First-principles data

We ran PBEsol ΔSCF on r²SCAN+rVV10 geometries on a surface Ta atom (bonded to H and 10 Ta; level with the adsorbate-free surface's top heavy atom; one of 2 alike) beside reacted SiH(NMe2)3 (split into C6H18N3Si (on Ta) and H (on Ta)) on clean Ta(110) surface (at a coverage of 0.81/nm²) (remark: its lab check passed, but had no case like this; other products may be lower) and found that its E_B(Ta 4f7/2) (E_F = 0, calibrated to one experimental line) is 22.02 eV and its Ta 4f7/2 core-level shift with respect to the substrate line is 0.45 eV.
When a surface Ta atom (bonded to 5 N, and to O of the adsorbate; 0.4 Å below the adsorbate-free surface's top heavy atom) beside intact adsorbed OH on clean cubic TaN(100) in a distorted geometry (at a coverage of 0.65/nm²) is calculated with r²SCAN ΔSCF on r²SCAN+rVV10 geometries (remark: its lab check passed, but had no case like this; the thin slab distorts; the surface is metastable, as it has a lower form; the slab is probably too thin, so it may be 0.4 eV off; its calibration, in a metal, may not carry over), the E_B(Ta 4f7/2) (E_F = 0, calibrated to one experimental line) is 24.31 eV.